Computed values

1. monoclinic CoBa2Si2O7: r2SCAN+U isochoric specific heat at 298 K 0.430 J/(g K)